Computed values

CsZnAgS2 (Cmme) | DFT (PBEsol) | volume 25.5 Å³ per atom
IrCo3Ni2 (P3m1), (11-20) surface, 3.8 Å thick layer | DFT (PBEsol) | surface energy 2.84 J/m²
SbAt3 (R-3), sheet, thickness 1 layer | r²SCAN+D3(BJ) | ionization potential 5.87 eV
WRu3Si2 (P4/mmm), Ge_Si center, with 12.5% germanium | EV93 | density of states within about 0.4 eV of the Fermi level 0.440 states/eV per atom
Ta3Cr (P4/mmm), neutral V_Ta center (13-fold site), Cr-rich case, periodic cell with 32 atoms | r²SCAN+rVV10 | defect formation energy 4.05 eV
Fr2AgBiI6 (Fm-3m), Ge substituting for Bi, 1 in 4 | r2SCAN meta-GGA (remark: doubtful) | substitution energy 1.23 eV
GeAsF5 (P1) | G0W0+BSE | binding energy of the lowest direct exciton 1.058 eV | energy of the lowest bright exciton 5.407 eV | refractive index at 589 nm with excitons 1.769
Ag2GaBS4 (I-4), (100) surface, 13.7 Å thick layer | DFT (PBEsol) | ionization potential 5.71 eV
δ-Ni2Al3 | HSE06 hybrid DFT | theoretical band gap 0.00 eV
Hf3Pt2Se10 (C2/m), sheet, 1 layer | HSEsol | ionization potential 5.83 eV
Sc6Zn2Cd3Si (Amm2) | HSE06 hybrid DFT | volume 20.2 Å³ per atom
Hf2TiTe6 (C2/m), sheet, 1 layer | rVV10 | cleavage energy 0.38 J/m²
RuRhCoAl (P3m1), (11-20) surface, 5.4 Å thick layer | r2SCAN meta-GGA | net moment 0.91 μB per atom
V2MnBr6 (C2/m), sheet, 2 monolayers | r²SCAN+rVV10 (remark: not the ground state) | cleavage energy 0.23 J/m²
Hf2ZrSeTe5 (P3m1), Y_Hf center (next to 3 Se and 3 Te), with 12.5% yttrium | r²SCAN+D3(BJ) | lattice constant a 3.961 Å | lattice constant c 19.88 Å | mean distance from the doped site to its 6 nearest neighbours 2.916 Å | change in volume per atom 0.545 %
Hf4BiAsP2 (P-6m2), (11-20) surface, 3.7 Å film | HISS (remark: doubtful: it includes the strain energy of another functional's geometry) | surface energy 1.16 J/m²
Sr2GeO4 (Ama2), S_O center (site 1 of 3), site fraction 1/24 | HSE06 hybrid DFT (remark: doubtful: the cells may differ in a second way, such as a distortion that only some of them made, so their differences needn't come from the stated change) | theoretical widest gap near the Fermi level 4.664 eV | theoretical gap between filled and empty levels 4.664 eV
Fe2CoAl (F-43m) | DFT (PBEsol) | bulk modulus 200 GPa
YbFe2 (P6_3/mmc) | DFT (PBEsol) | lattice constant a 4.956 Å | lattice constant c 8.089 Å | density 10.99 g/cm³ | mean distance to the nearest neighbour 2.614 Å | shortest distance between two atoms 2.468 Å
ZnSiO3 (Pnc2), (010) surface, 7.2 Å film | HSE06 hybrid DFT | ionization potential 7.70 eV
Fe2Pd8Ag, (100) film, approximately 13 Å thick, indexed in the ordered unit cell, with Ni on the outermost Fe sites | HSE06 hybrid DFT | theoretical band gap 0.00 eV
FrNa2AsS4 (I-42m), (100) surface, 10.8 Å thick layer | SCAN+rVV10 (remark: doubtful: it includes the strain energy of another functional's geometry) | surface energy 0.34 J/m²
NbAuAl (I4mm), (110) surface, 8.4 Å thick layer | r²SCAN+SOC | theoretical band gap 0.00 eV
blue gold (AuIn2), Gd_In center, site fraction 1/16 | PBEsol+U+SOC (remark: doubtful) | density of states within about 0.4 eV of the Fermi level 0.363 states/eV per atom